Simulation summary

DFT (r2SCAN) gives MgPt(BO₃)₂ in R-3 a polaron mass for electrons of 6.9 m0. DFT (r2SCAN) predicts that Ba₅Pt₂Zn₅ in C2/m has an EFG tensor eigenvalue Vzz for Pt of 18.4 ×10²¹ V/m² and a ηQ(Pt) of 0.10. r²SCAN+SOC gives Zr5Mn4Zn in P4/mmm a MCA constant of 0.29 MJ/m³ and a magnetocrystalline energy of 0.086 meV per magnetic atom. r²SCAN+rVV10 with HSE06 band edges gives GeSe (001) (Pnma)/BiVO₄ (010) (C2/c) (remark: this method missed its lab check) a CBM of the film relative to the substrate of 0.77 eV. HSE06+SOC gives CdBeTe₂ in Pmn2₁ an undoped electrical conductivity over relaxation time at 900 K of 9.8e-06 ×10¹⁸ per Ω m s. r²SCAN+rVV10 predicts that the 197Au Mössbauer spectrum of BaAu₄SnSb₂ in P4/mmm has an Au quadrupole splitting of 1.53 mm/s, an EFG tensor eigenvalue Vzz for Au of 12.8 ×10²¹ V/m² and a ηQ(Au) of 0.90. DFT (r2SCAN) gives CePd2Al2 in P4/nmm a lowest bulk plasmon energy of 12.32 eV. HSE06+SOC predicts that 2H-WSe₂ has an undoped Seebeck coefficient α at 600 K (scattering rate ∝ DOS) of 203 μV/K. r²SCAN+rVV10 gives Rb4HgCl6 in R-3c an EFG tensor eigenvalue Vzz for Hg of -0.071 ×10²¹ V/m², a ηQ(Hg) of 0.00, a Hg quadrupolar coupling constant CQ (absolute value) of 0.663 MHz and a highest NQR transition frequency for Hg of 0.331 MHz. DFT (r2SCAN) predicts that a neutral indium vacancy defect (Vac_In) in In₄GeS₄ in Pa-3 (Wyckoff 24d, x = 0.04, y = 0.56, z = 0.73, indium-rich growth) (remark: ends as Ge on In's site beside a vacancy of Ge) has a Δμ_tot of 1 Bohr magnetons. r²SCAN with HSE06 band edges predicts that aluminum substituting for titanium (Al_Ti) in normal spinel Mg₂TiO₄ in Fd-3m (growth conditions most conducive to defect formation) (remark: further charges may be stable) has a defect formation energy ΔHD,q (q = 0, EF = EV) of 1.76 eV. DFT (r2SCAN) predicts that Ca₁₁Au₄Sn₉ in Cmmm has an EFG tensor eigenvalue Vzz for Au of 21.8 ×10²¹ V/m², a ηQ(Au) of 0.51, an Au quadrupolar coupling constant CQ (absolute value) of 288 MHz and a highest NQR transition frequency for Au of 150 MHz. r²SCAN with HSE06 band edges gives iridium substituting for zinc (Ir_Zn) in ZnInGaO₄ in R3m (growth conditions most conducive to defect formation) (remark: further charges may be stable) a defect formation energy ΔHD,q (q = +3, EF = EV) of -3.24 eV, a defect formation energy ΔHD,q (q = +2, EF = EV) of -1.73 eV and a defect formation energy ΔHD,q (q = +1, EF = EV) of 0.35 eV. DFT (r2SCAN) gives BaSr₃Ag in Pm-3m a ηQ(Sr) of 0.00. r²SCAN shifted to the HSE06 gap predicts that RbCl2F7 in P-1 has a direct optical absorption onset E_onset at 10 μm⁻¹ of 5.81 eV. r²SCAN+rVV10 gives the 197Au Mössbauer spectrum of AuAsSe in Cm an Au quadrupole splitting of 3.37 mm/s, an EFG tensor eigenvalue Vzz for Au of 31.7 ×10²¹ V/m² and a ηQ(Au) of 0.08.